| compound | space group | system | observed | functional | electron effective mass [m_e] |
|---|---|---|---|---|---|
| Ba<sub>2</sub>Cu<sub>2</sub>Cd<sub>2</sub>Te<sub>5</sub> | P1 | at p = 1 GPa | - | r²SCAN | 0.37 |
| Na6GeSO8 | I41/amd | - | - | PBEsol | 0.50 |
| La3CuZrS7 | P63 | - | - | r²SCAN | 0.76 |
| fcc Ar | Fm-3m | - | electron mass 0.5 m_e (solid, from Wannier series of Xe impurity, impurity exciton spectra) | r2SCAN+D3(BJ) | 0.57 |